MgCo₃(P₂O₇)₂ (space group P2₁/c) | HSE06 hybrid DFT | calculated band gap E_g 4.36 eV
SrY₃Ru intermetallic (space group Pmma) | r2SCAN meta-GGA | net spin moment 0.16 μB per atom
Sm3Zn11 (space group Immm) | r2SCAN meta-GGA | elastic shear modulus 42.4 GPa | Young's modulus 108 GPa | Poisson ratio (ν) 0.28 | crystallographic density D_x 7.73 g/cm^3 | bulk modulus B 81.5 GPa | A^U 0.69
Ce₂SiCl₂ (space group R3̄m) | r2SCAN+rVV10 | conduction-band effective mass 0.52 m_0